formula; symmetry; system; theory; result
FeMnNi; P3m1, No. 156; uniaxial strain ε = -0.75% along [0001]; DFT-PBEsol; "lattice constant a 2.431 Å; lattice constant c 5.934 Å; density 9.270 g/cm³; mean distance to the nearest neighbour 2.364 Å; shortest distance from Ni to its first shell of neighbours 2.431 Å; longest distance from Ni to its first shell of neighbours 2.474 Å"
LuO3Y; P3m1, No. 156; (0001) plane strained biaxially by +3%; DFT-PBE; "lattice constant a 3.747 Å; lattice constant c 5.673 Å; density 7.510 g/cm³; mean distance to the nearest neighbour 2.295 Å; shortest distance from Lu to its first shell of neighbours 2.219 Å; longest distance from Lu to its first shell of neighbours 2.222 Å"